Simulation summary

ωB97M-V/C-PCM//B3LYP-D4 with no outer waters predicts that [Ni(NO3)2(H2O)4](aq) + NO3⁻(aq) ⇌ [Ni(NO3)3(H2O)3]⁻(aq) + H2O (ligand, in any protonation state: nitrate) (remark: the same calculation in ωB97M-V/SMD missed its lab check) has a log10 of the stability constant at 25 °C of 1.0. HSE06 ΔSCF on r2SCAN geometries gives a nearest-neighbor Vac_O–Al_Hf pair in baddeleyite-type HfO2 (charge -1, on the O site with 4 Hf at 2.14 to 2.25 Å, atom: O with 1 Al at 1.85 Å and 2 Hf at 2.03 to 2.13 Å, 1.9 Å from the defect) (remark: such values missed their lab check) a ΔE_B(O 1s) relative to the same site in the perfect lattice of -0.36 eV and an O 1s BE shift referenced to the mean over O sites in the pristine host of -0.62 eV. r²SCAN predicts that Pd_Ge in zinc blende Ge0.5Si0.5 (F-43m, No. 216) has a Bader charge of the Pd atom in charge state 0 of -1.03 e, a Bader charge of the Pd atom in charge state -1 of -1.15 e and a Bader charge of the Pd atom in charge state -2 of -1.31 e. rev-vdW-DF2 predicts that the reaction Ru(acac)2* + O* → Ru(acac)* + CH3C(O)2CHC(CH3)O* on Ru(10-15) (acac: acetylacetonate) (remark: this method missed its lab check; a much lower path may exist) has an activation barrier from reactants adsorbed at infinite separation of 2.47 eV.